DFT results

Cd3Al2Sn3As8 in I-43m, cubic by r2SCAN+rVV10 -> modulus of rigidity 26 GPa, modulus of elasticity in tension 69 GPa
LuTa4Re3Os2 in P4/mmm by r2SCAN -> modulus of rigidity 144 GPa, modulus of elasticity in tension 364 GPa
BiSc2SbO8 in Imm2, orthorhombic by r2SCAN+rVV10 -> modulus of rigidity 83 GPa, modulus of elasticity in tension 216 GPa
Ti2SbTe2 in P63/mmc by r2SCAN -> modulus of rigidity 18 GPa, modulus of elasticity in tension 46 GPa